Calculated properties

Ti2Ta2N3 in Fmmm, orthorhombic by PBEsol -> computed bandgap energy 0.00 eV